DFT results

formula	system	theory	remark	removal energy at the easiest site found, with any ligands taken from the surface [eV]
initially bare diamond(100), with symmetric dimers (2×1), after adsorbing 11.9 HF per nm²	removal of one surface atom as CF4(g), 1.01 nm² surface cell	HSE06//r2SCAN+rVV10	not checked against measurements; an upper bound; r2SCAN+rVV10's magnetism here may be an artefact	6.17
rearranged form of hydroxylated tetragonal SrTiO3(001), SrO-ended, with OH that bridge two Sr and lattice OH, after adsorbing 3.3 HF per nm²	removal of one surface atom as H2O(g), 1.21 nm² cell	rev-vdW-DF2//r2SCAN+rVV10	not checked against measurements; an upper bound	1.01
O/Ta(110) with 4.3 O atoms nm⁻² adsorbed on the originally clean surface	removal of one surface atom as TaO2(g), 0.92 nm² surface cell	r2SCAN+rVV10	not checked against measurements; an upper bound	10.31
GaAs (110) surface, bare before adsorption, with 3.0 × 10¹⁴ Br atoms/cm² adsorbed	removal of one surface atom as GaBr3(g), 1.35 nm² surface cell	HSE06//r2SCAN+rVV10	not checked against measurements; a rebuilt layer, which a real surface needn't reach; an upper bound	3.74
ZrN (100) surface, bare before adsorption, with 7.2 × 10¹⁴ O atoms/cm² adsorbed	removal of one surface atom as ZrO2(g), 0.84 nm² surface cell	RPBE//r2SCAN+rVV10	not checked against measurements; a rebuilt layer, which a real surface needn't reach; an upper bound; the slab may be too thin	6.69
Ge(111)-H surface (one H on each top Ge atom) at an adsorbed HCl coverage of 0.8 per nm²	removal of one surface atom as GeCl(g), 1.25 nm² surface cell	RPBE//r2SCAN+rVV10	not checked against measurements; a rebuilt layer, which a real surface needn't reach; an upper bound	3.62
GaN(10-10), with one OH on each top Ga and one H on each top N, after replacing 4.1 OH per nm² by Br	removal of one surface atom as GaBr3(g), 0.99 nm² cell	r2SCAN+rVV10	not checked against measurements; an upper bound	6.55
fluorinated anatase TiO2(101) with 5.2 terminal and 5.2 bridge-bonded F/nm², after 2:1 F-for-O substitution at 5.2 O/nm²	removal of one surface atom as TiF4(g), 1.16 nm² surface cell	RPBE//r2SCAN+rVV10	not checked against measurements; a rebuilt layer, which a real surface needn't reach; an upper bound	1.35